Computed values

With PBEsol, we obtain for Y/H co-substituted polar orthorhombic HfO2, Y at 6.25% of the cation sublattice and H at 3.12% of the anion sublattice (fully relaxed Hf30Y2O62H2 supercell, one special quasi-random structure) (remark: not checked against measurements) a Hill bulk modulus, BH of 213 GPa and a VRH shear modulus of 107 GPa.